FeBr₂F (space group #71) by r2SCAN+U+rVV10 -> calculated bandgap 1.42 eV